Computed values

Ba2ScFeO6 in Fm-3m by DFT-r2SCAN => net magnetization 0.30 μB per atom